Tl2HgO2 (C2/m) by r²SCAN+rVV10 -> density 9.90 g/cm³, energy above competing phases -9 meV/atom, cohesive energy 2.85 eV/atom